Calculated properties

Crystal, Case, Method, Remark, Result
"MeSH adsorbed on Ru(0001), with a full layer of H in fcc hollows", molecularly adsorbed at 0.99 per nm², r2SCAN+rVV10, not checked against measurements, adsorption energy (negative if bound) -0.40 eV
H₂S/β-Si₃N₄(10-10) adsorption system with site densities of 4.5 per nm² for NH₂ and 4.5 per nm² for NH, molecularly adsorbed at 0.76 per nm², HSE06-D3//r2SCAN+rVV10, not checked against measurements, adsorption energy (negative if bound) -0.52 eV
atomic Cl adsorbed on α-quartz SiO2(10-10) with 7.6 vicinal silanols per nm², coverage 0.76 per nm², ωB97M-V//r2SCAN+rVV10, the same calculation in r2SCAN+rVV10 missed its lab check, adsorption energy (negative if bound) -0.18 eV; adsorption energy referenced to half a gas-phase Cl₂ molecule 1.07 eV
"BH₃ adsorbed on hydroxylated m-HfO₂(-111), 2.3 terminal + 2.3 bridging OH nm⁻²", molecularly adsorbed at 0.76 per nm², HSE06-D3//r2SCAN+rVV10, "not checked against measurements; counts from the monomer, though the vapour can be largely dimers", adsorption energy (negative if bound) -2.11 eV
adsorbed Al(CH₃)₃ on Mo(110) with preadsorbed F at 10.7 atoms/nm², supercell area of 1.12 nm², optB88-vdW//rev-vdW-DF2, "the same calculation in rev-vdW-DF2 missed its lab check on clean surfaces; the layer rearranges into a higher form than its reference, and a lower one may exist; the layer has a lower arrangement that the search missed", adsorption energy E_ads (negative = bound) -1.54 eV
"acetylacetone (enol) adsorbed on hydroxylated α-Al2O3(0001), with 15.3 bridging OH per nm²", molecularly adsorbed at 0.73 per nm², RPA@PBEsol//r2SCAN+rVV10, not checked against measurements, adsorption energy (negative if bound) -0.57 eV
H₂ on Si(100)-(2×1) with each dimer atom capped by a single H, molecularly adsorbed at 0.85 per nm², RPBE-D3//r2SCAN+rVV10, not checked against measurements, adsorption energy (negative if bound) -0.06 eV
"B₂H₆ on a (2×1)-O overlayer at threefold hollows on W(110), θ_O = 1/2 ML", molecularly adsorbed at 0.88 per nm², rev-vdW-DF2, "not checked against measurements; at best metastable, as a reacted form is lower in r2SCAN+rVV10", adsorption energy (negative if bound) -0.33 eV
NH₃(ad) on an Ir(111) slab preloaded with 1.2 C5H4Et groups per nm², supercell area of 1.61 nm², r2SCAN+rVV10//rev-vdW-DF2, the same calculation in rev-vdW-DF2 missed its lab check on clean surfaces, adsorption energy E_ads (negative = bound) -1.19 eV
SiH3(NiPr2) adsorbed on a free monolayer of MoS2, "coverage 0.72 per nm², intact", ωB97M-V//r2SCAN+rVV10, not checked against measurements, adsorption energy (negative if bound) -0.66 eV